Computed values

[r²SCAN] Fe2AlB2 MAB phase: formation energy from the elements = -0.31 eV/atom
[GGA-PBEsol] BaTh31 [Pm-3m]: formation energy from the elements = 0.04 eV/atom
[r²SCAN] PuPt [Cmcm]: formation energy from the elements = -1.06 eV/atom
[r²SCAN] Nb2B3 [Cmcm]: formation energy from the elements = -0.82 eV/atom
[r²SCAN] ScTe [Fm-3m]: formation energy from the elements = -1.26 eV/atom
[r²SCAN] Ta2TeS3 [P21/m]: formation energy from the elements = -0.99 eV/atom
[r²SCAN] TaNb2W2 [Cmcm]: formation energy from the elements = -0.05 eV/atom
[r²SCAN] Ti2Mn3Ge [R-3m]: formation energy from the elements = -0.27 eV/atom
[r²SCAN+rVV10] Co2Al9 [P2_1/c], spin-paired calculation: formation energy from the elements = -0.28 eV/atom; vs experiment: Co2Al9 (P21/c): formation enthalpy -0.312 eV/atom (298 K)
[r²SCAN] Nb5InC2 [Immm]: formation energy from the elements = -0.30 eV/atom
[r²SCANh] BaCdO2 [Pnma]: formation energy from the elements = -2.05 eV/atom
[r²SCAN] SrSnGeO5 [C2/c]: formation energy from the elements = -2.29 eV/atom
[r²SCAN] Hf3Pd2PtGa3 [P-6]: formation energy from the elements = -0.86 eV/atom
[r²SCAN] TiGa2 [I4_1/amd]: formation energy from the elements = -0.48 eV/atom
[r²SCAN] LuMnRu [Imma]: formation energy from the elements = -0.36 eV/atom
[optB86b-vdW] Ba2CdAs2 [Cmc2_1]: formation energy from the elements = -1.01 eV/atom
[r²SCAN] Hf3Te4 [C2/m]: formation energy from the elements = -0.85 eV/atom
[r²SCAN] Cd2TiO4 [Fd-3m]: formation energy from the elements = -2.14 eV/atom
[HSEsol] InSbSe [Pnma]: formation energy from the elements = -0.43 eV/atom
[r²SCAN+rVV10] CaCdBi2 [P4/nmm]: formation energy from the elements = -0.52 eV/atom
[r²SCAN+rVV10] CrTa2S6 [P-31m]: formation energy from the elements = -1.11 eV/atom
[vdW-DF3-opt2] Sc2NCl2 [P-3m1]: formation energy from the elements = -2.24 eV/atom
[r²SCAN] Sc3VN4 [Cmmm]: formation energy from the elements = -1.93 eV/atom
[HSEsol] Al31BSb16P16 [C2]: formation energy from the elements = -0.42 eV/atom
[r²SCAN] TaPt6Zn [Fm-3m]: formation energy from the elements = -0.60 eV/atom
[r²SCAN] wolframite-type NaScW2O8, spin-paired calculation: formation energy from the elements = -2.68 eV/atom
[r²SCAN] W4GaC2 [Cmcm]: formation energy from the elements = 0.18 eV/atom
[r²SCAN] Ca26NiO27 [Fm-3m]: formation energy from the elements = -3.13 eV/atom
[GGA-PBEsol] Mg36TcIr17 [P4/mmm]: formation energy from the elements = -0.22 eV/atom
[OFR2] V4AlC3 MAX phase: formation energy from the elements = -0.63 eV/atom
[r²SCAN] Ti3TaC [C2/m]: formation energy from the elements = -0.35 eV/atom
[GGA-PBEsol] In2SbSe [P4/mmm]: formation energy from the elements = -0.26 eV/atom